## h-BN-like Al₀.₇₅Sc₀.₂₅N with 33.3% Ga substitution on the cation sublattice, layers constrained to be planar, zero stress, one Al₂₀Ga₁₆Sc₁₂N₄₈ special quasirandom structure (SQS)
r2SCAN+rVV10 results
mean Bader charge of Al: 2.51 e
mean Bader charge of Ga: 1.70 e
mean Bader charge of Sc: 1.89 e
mean Bader charge of N: -2.08 e

## h-BN-like Al₀.₇₅Sc₀.₂₅N with 16.7% Ga substitution on the cation sublattice, layers constrained to be planar, epitaxially strained to the (0001) plane of the wurtzite phase at -1% biaxial strain, single Al₂₈Sc₁₂Ga₈N₄₈ SQS
r2SCAN+rVV10 results
mean Bader charge of Al: 2.52 e
mean Bader charge of Ga: 1.70 e
mean Bader charge of Sc: 1.85 e
mean Bader charge of N: -2.21 e